Computed values

Hf2CuGa (Fm-3m) by N12-SX (remark: doubtful) → average vF 4.045 10⁵ m/s
1T-palladium diselenide, at 5 GPa by DFT-HSE06 (remark: doubtful) → average vF 5.935 10⁵ m/s
ZrTiAu (I4mm) by DFT-PBEsol → average vF 3.256 10⁵ m/s, G_Hill 51.60 GPa, Young's modulus (Voigt–Reuss–Hill average) 137.7 GPa, elastic stiffness c11 199.9 GPa, elastic stiffness c12 92.70 GPa, elastic stiffness c13 121.0 GPa
Ag3Al (Pmm2) by optB88-vdW (remark: doubtful) → average vF 9.064 10⁵ m/s
InAl3 (Cmmm) by r2SCAN+SOC (remark: doubtful) → average vF 12.62 10⁵ m/s
V2MoFe (Fm-3m) by revTPSS (remark: doubtful) → average vF 2.404 10⁵ m/s
zirconium monosulfide (P4/nmm), under biaxial strain of -1.6% in the (110) plane by DFT-r2SCAN (remark: doubtful) → average vF 4.933 10⁵ m/s
ScInGaAl (Pmmm) by DFT-r2SCAN (remark: doubtful) → average vF 6.307 10⁵ m/s
CuAg2Sn (I4/mmm) by DFT-r2SCAN (remark: doubtful) → average vF 10.66 10⁵ m/s
Ba2AuCu (Fm-3m) by DFT-PBEsol (remark: doubtful) → average vF 4.657 10⁵ m/s
Mn2AlGe (I4mm), uniaxial [110] strain of +2% by DFT (LDA) → average vF 2.020 10⁵ m/s, E_strain 4.155 meV per atom, uniaxial stress (+ tensile, − compressive) 5.260 GPa
HfPd (P4/nmm) by AM05 (remark: doubtful) → average vF 2.562 10⁵ m/s
L12 Pt3Ag (Pm-3m) by PBEsol+SOC → average vF 3.558 10⁵ m/s
Lu2PdAg (P4/mmm), keeping the Y2PdAg lattice by BLYP+U (remark: doubtful) → average vF 5.068 10⁵ m/s
HfMg (P4/nmm), keeping the HfCd lattice by AM05 (remark: doubtful) → average vF 4.129 10⁵ m/s
SrZn2In (F-43m), keeping the SrMg2In lattice by DFT-HSE06 (remark: doubtful) → average vF 8.672 10⁵ m/s
AuCd (R-3m) by DFT-r2SCAN (remark: doubtful) → average vF 12.32 10⁵ m/s
Ni2AgZn (Fm-3m), at 16 GPa by DFT-PBEsol (remark: doubtful) → average vF 5.858 10⁵ m/s
MgHfPdIn (F-43m) by OFR2 (remark: doubtful) → average vF 5.944 10⁵ m/s
Zr2AgCd (P4/mmm), keeping the Zr2AgZn lattice by SOGGA → average vF 3.917 10⁵ m/s
PdAuSn (I4mm) by DFT-HSE06 (remark: doubtful) → average vF 10.40 10⁵ m/s
La3Ge (Pm-3m) by mTASK (remark: doubtful) → average vF 4.429 10⁵ m/s
Y2PtNi (P4/mmm) by DFT-HSE06 (remark: doubtful) → average vF 7.395 10⁵ m/s
RuCd2 (P4/mmm), keeping the RuIn2 lattice by DFT (LDA) (remark: doubtful) → average vF 4.329 10⁵ m/s